Simulation summary

Bi₄Te₂S (space group #12) by SCAN+rVV10 → calculated VBM–CBM gap 0.00 eV
calcium magnesium lanthanum sulfide CaMgLa₄S₆ (space group #10) by r2SCAN+rVV10 → calculated VBM–CBM gap 0.00 eV
MgScHfFe (space group P4mm), (110) surface, 6.5 Å film by hybrid DFT (HSE06) → calculated VBM–CBM gap 0.00 eV
potassium arsenide KAs (space group #19) by DFT (PBEsol) → calculated VBM–CBM gap 0.71 eV
CrSeBr (space group #59), two-dimensional crystal, 1-layer slab by hybrid DFT (HSE06) → calculated VBM–CBM gap 1.16 eV
IrSn₄ intermetallic, slab cut parallel to the (100) plane, roughly 13 Å in thickness, outermost Sn sites occupied by Pb by DFT (PBEsol) → calculated VBM–CBM gap 0.00 eV
V3B2 (space group Cmcm) by hybrid DFT (HSE06) → calculated VBM–CBM gap 0.00 eV; vs experiment: V3B2 (P4/mbm): band gap 0 eV (metallic, no gap)
ordered Hf₀.₂₅Zr₀.₂₅Ti₀.₅N (space group #99), (110) surface, slab thickness = 4.4 Å by hybrid DFT (HSE06) → calculated VBM–CBM gap 0.00 eV
Zr4Ni4LiAg (space group P4/m) by optPBE-vdW → calculated VBM–CBM gap 0.00 eV
SrMg₂Sn₂ intermetallic (space group #129), (100) surface, slab thickness = 9.5 Å by r2SCAN+rVV10 → calculated VBM–CBM gap 0.00 eV
Sc₂RuNi intermetallic (space group #225), (110) surface, slab thickness = 4.4 Å by hybrid DFT (HSE06) → calculated VBM–CBM gap 0.00 eV
CaMgIn intermetallic (space group #129) by r2SCAN-L → calculated VBM–CBM gap 0.00 eV
strontium calcium zinc nitride SrCaZnN₂ (space group #107) by HISS → calculated VBM–CBM gap 2.27 eV
strontium platinum zinc germanide SrPt₂ZnGe (space group #119) by r2SCAN+SOC → calculated VBM–CBM gap 0.00 eV
ordered Mg₀.₂₅Cd₀.₂₅Hg₀.₅Te (space group #160), (112̄0) surface, slab thickness = 11.5 Å by HSE12 → calculated VBM–CBM gap 1.83 eV
ScAgCuIn (space group F-43m) by HSE12 → calculated VBM–CBM gap 0.00 eV